Calculated properties

monoclinic Ag2CO3 | r2SCAN+rVV10 (remark: doubtful: it includes the strain energy of another functional's geometry) | energy of formation: -0.89 eV/atom; vs measured: formation enthalpy = -120.9 kcal/mol (298 K)